DFT results

1. Sr3Mo2N6 (Imm2): DFT-r2SCAN elastic constant C44 57.5 GPa, elastic constant C55 68.8 GPa, elastic constant C66 25.2 GPa